Simulation summary

Compound & Symmetry & Method & VRH shear modulus G [GPa] & Young's modulus (Voigt–Reuss–Hill average) [GPa] & Hill-averaged Poisson ratio & Polycrystalline longitudinal elastic wave velocity v$_l$ [km s⁻¹] & Transverse sound velocity v$_t$ of the polycrystalline aggregate [km s⁻¹] & Θ$_D$ (elastic) [K] \\
\hline
La$_2$PdSn$_3$ & Cm & MACE-MPA-0 (machine-learned potential) & 24.87 & 65.99 & 0.327 & 3.561 & 1.807 & 201.2 \\